Calculated properties

The (10-10) surface of Ti2GaN in P63/mmc (5.2 Å film) was studied in r2SCAN, where its density of electronic states g(E) within roughly 0.2 eV on either side of the Fermi level equals 0.649 states/eV per atom.